Simulation summary

When Cu–O bond scission in CuO(Me-amd)* to form Cu(Me-amd)* and O* on Cu(111) (Me-amd: N,N'-dimethylacetamidinate) is calculated with rev-vdW-DF2 (remark: this method missed its lab check), the activation energy from the adsorbed reactant is 0.76 eV.
When the elementary step CO2* + * → CO* + O* on tetragonal MoSi2(112) with Si termination is calculated with rev-vdW-DF2 (remark: this method missed its lab check), the activation energy from the adsorbed reactant is 0.70 eV and the Ea,app (from the gas-phase reactant) is -0.15 eV.
When the reaction Al(N(CH3)2)3I* → Al(N(CH3)2)3* + I* on Al-terminated θ-CuAl2(001) is calculated with r2SCAN+rVV10//rev-vdW-DF2 (remark: the same calculation in rev-vdW-DF2 missed its lab check), the activation energy from the adsorbed reactant is 0.92 eV.
We ran RPBE//rev-vdW-DF2 on HCO* → CH* + O* on Mo(111) and found that its activation energy from the adsorbed reactant is 0.59 eV.
We ran optB88-vdW//rev-vdW-DF2 on the reaction CH3NH* → CH3* + NH* on Si-terminated ZrSi2(021) (axes c < a < b) (remark: the same calculation in rev-vdW-DF2 missed its lab check) and found that its activation energy from the adsorbed reactant is 2.20 eV.
When the reaction Ru(CH2CHCHCH2)(PhEt)* → Ru(cyclo[C(CHCH3)CHCHCHCHCH])(CH2CHCHCH2)* + H* on Ru(0001) precovered with 7.5 H per nm² (1.59 nm² cell, PhEt: ethylbenzene) is calculated with RPBE//rev-vdW-DF2, the activation energy from the adsorbed reactant is 0.59 eV, the Ea,app (from the gas-phase reactant) is 0.35 eV and the ΔΔE_TS (covered − clean, each vs. gas phase) is 0.19 eV.
We ran optB88-vdW//rev-vdW-DF2 on the dissociation of adsorbed HCOOH into adsorbed COOH and H on CO-precovered Rh(111) (6.0 CO per nm²) (cell cross-section 1.01 nm^2) (remark: the same calculation in rev-vdW-DF2 missed its lab check on clean surfaces' barriers) and found that its activation energy from the adsorbed reactant is 0.62 eV and its reverse activation barrier from the separately adsorbed products is 0.93 eV.
When the reaction SiH3N(C(CH3)(NCH3))(CH3)* → Me-amd* + SiH3* on Ni-terminated δ-Ni2Si(100) (axes b < a < c) (Me-amd: N,N'-dimethylacetamidinate) is calculated with r2SCAN+rVV10//rev-vdW-DF2 (remark: the same calculation in rev-vdW-DF2 missed its lab check; it probably has a faster way to split; only an estimate, as no saddle converged), the activation energy from the adsorbed reactant is 0.85 eV and the Ea,app (from the gas-phase reactant) is -2.38 eV.
We ran rev-vdW-DF2 on the elementary step CH2CHNH2* → CHCHNH2* + H* at the Al/Ni-terminated (110) surface of NiAl (remark: this method missed its lab check) and found that its activation energy from the adsorbed reactant is 0.70 eV and its Ea,app (from the gas-phase reactant) is -0.17 eV.
We ran rev-vdW-DF2 on the reaction HCOOH* → HCO* + OH* on Ir(111) precovered with 11.6 F per nm² (1.03 nm² cell) (remark: this method missed its lab check on clean surfaces' barriers) and found that its activation energy from the adsorbed reactant is 0.65 eV, its reverse activation barrier from the separately adsorbed products is 0.35 eV and its ΔΔE_TS (covered − clean, each vs. gas phase) is -0.70 eV.
We ran optB88-vdW//rev-vdW-DF2 on the reaction W(OH)F4* → WOF4* + H* on Si-terminated tetragonal WSi2(112) (remark: the same calculation in rev-vdW-DF2 missed its lab check) and found that its activation energy from the adsorbed reactant is 1.43 eV.
When HCHO(a) → CH2(a) + O(a) on the Si-terminated (10-12) face of NbSi2 is calculated with r2SCAN+rVV10//rev-vdW-DF2 (remark: the same calculation in rev-vdW-DF2 missed its lab check; the surface itself rearranges), the activation energy from the adsorbed reactant is 0.94 eV and the Ea,app (from the gas-phase reactant) is -1.17 eV.
We ran r2SCAN+rVV10//rev-vdW-DF2 on the reaction Ru(acac)3* → Ru(CH3C(O)CC(CH3)O)(acac)2* + H* on Al-terminated RuAl(100) (acac: acetylacetonate) (remark: the same calculation in rev-vdW-DF2 missed its lab check; a much lower path may exist) and found that its activation energy from the adsorbed reactant is 2.32 eV and its Ea,app (from the gas-phase reactant) is -1.10 eV.
When the reaction HCHO* → CH2* + O* on Al/Rh-terminated RhAl(110) is calculated with RPBE//rev-vdW-DF2, the activation energy from the adsorbed reactant is 0.58 eV and the Ea,app (from the gas-phase reactant) is 0.11 eV.
When the reaction Rh(Me-amd)* → Rh(CH3NC(CH2)NCH3)* + H* on Si-terminated MnP-type RhSi(011) (axes b < a < c) (Me-amd: N,N'-dimethylacetamidinate) is calculated with r2SCAN+rVV10//rev-vdW-DF2 (remark: the same calculation in rev-vdW-DF2 missed its lab check), the activation energy from the adsorbed reactant is 1.42 eV.
When the reaction Al(CH3CH(CH2)CH3)F2* → Al(CH3CH(CH2)CH3)F* + F* on Al/Ir-terminated IrAl(110) is calculated with RPBE//rev-vdW-DF2, the activation energy from the adsorbed reactant is 0.63 eV and the Ea,app (from the gas-phase reactant) is -0.55 eV.
We ran rev-vdW-DF2 on Ta(NH)Br2(ads) → TaNBr2(ads) + H(ads) on ε-TaN(10-11) (N termination) (remark: this method missed its lab check) and found that its activation energy from the adsorbed reactant is 1.01 eV.
When the SiH2CH2CHCH2* fragmentation step giving CH2CHCH2* + SiH2* on a CoSi(100) slab with an Co/Si mixed termination is calculated with RPBE//rev-vdW-DF2, the activation energy from the adsorbed reactant is 1.08 eV.
When the CHOH* fragmentation step giving CH* + OH* on a Ti5Si3(0001) slab with an Si/Ti mixed termination is calculated with r2SCAN+rVV10//rev-vdW-DF2 (remark: the same calculation in rev-vdW-DF2 missed its lab check; run without spin, with rev-vdW-DF2's change with spin added; the program warned about an electronic state), the activation energy from the adsorbed reactant is 0.13 eV.
We ran optB88-vdW//rev-vdW-DF2 on the reaction TaCp(CO)2* → Ta(CO)2* + (Cp)* on Si-terminated TaSi2(10-12) (remark: the same calculation in rev-vdW-DF2 missed its lab check; the surface itself rearranges; DFT didn't follow the whole path) and found that its activation energy from the adsorbed reactant is 2.34 eV.
When the reaction CH3C(C)N* → CH2C(C)N* + H* on Al-terminated Al3Ta(110) is calculated with RPBE//rev-vdW-DF2, the activation energy from the adsorbed reactant is 1.63 eV.
We ran r2SCAN+rVV10//rev-vdW-DF2 on the reaction CH3NHCHCH2* → CH3NHCCH2* + H* on Co(0001) (remark: the same calculation in rev-vdW-DF2 missed its lab check) and found that its activation energy from the adsorbed reactant is 0.55 eV and its Ea,app (from the gas-phase reactant) is -1.08 eV.
When the reaction Si2* → 2 Si* on Si-terminated CoSi2(111) is calculated with RPBE//rev-vdW-DF2, the activation energy from the adsorbed reactant is 0.25 eV.
We ran r2SCAN+rVV10//rev-vdW-DF2 on the reaction BCl* → B* + Cl* on W(110) (remark: the same calculation in rev-vdW-DF2 missed its lab check) and found that its activation energy from the adsorbed reactant is 0.54 eV.
We ran RPBE//rev-vdW-DF2 on Mo(OH)N* → MoN* + OH* on the Mo/N-terminated β-Mo2N(001) surface and found that its activation energy from the adsorbed reactant is 1.45 eV.
We ran rev-vdW-DF2 on the CH3CH2C(a) → CH3CHC(a) + H(a) step on the C49-TiSi2(021) slab terminated by Si (bulk cell with a < c < b) (remark: this method missed its lab check) and found that its activation energy from the adsorbed reactant is 1.03 eV.
When the reaction cyclo[C(CH2CH3)(SiH3)CHCHCHCH]* → cyclo[C(CH2CH3)(SiH2)CHCHCHCH]* + H* on Ni/Si-terminated NiSi(010) (axes b < a < c) is calculated with RPBE//rev-vdW-DF2, the activation energy from the adsorbed reactant is 0.08 eV and the Ea,app (from the gas-phase reactant) is -0.83 eV.
When the reaction TiCpCl2* → TiCpCl* + Cl* on N/Ti-terminated TiN(100) is calculated with RPBE//rev-vdW-DF2, the activation energy from the adsorbed reactant is 0.71 eV.
When the decomposition of adsorbed Al(Me-amd)Cl2 into adsorbed Al(Me-amd)Cl and one chlorine adatom on the Al/Co-terminated (110) surface of CoAl (Me-amd: N,N'-dimethylacetamidinate) is calculated with rev-vdW-DF2 (remark: this method missed its lab check; close to its periodic image, so may depend on the cell's size), the activation energy from the adsorbed reactant is 0.21 eV and the Ea,app (from the gas-phase reactant) is -1.81 eV.
We ran optB88-vdW//rev-vdW-DF2 on the reaction CHNC* → CH* + CN* on Si-terminated IrSi(011) (axes b < a < c) (remark: the same calculation in rev-vdW-DF2 missed its lab check) and found that its activation energy from the adsorbed reactant is 1.08 eV.
When SiClF2(a) → SiF2(a) + Cl(a) on the Si-terminated (110) face of Mo5Si3 is calculated with r2SCAN+rVV10//rev-vdW-DF2 (remark: the same calculation in rev-vdW-DF2 missed its lab check), the activation energy from the adsorbed reactant is 0.35 eV.